First-principles data

SCAN+rVV10 gives TaTi3Ru2Rh2Co4Al4 (space group Fmm2, No. 42) (remark: doubtful: it includes the strain energy of another functional's geometry) an E_form of -0.8 eV per atom.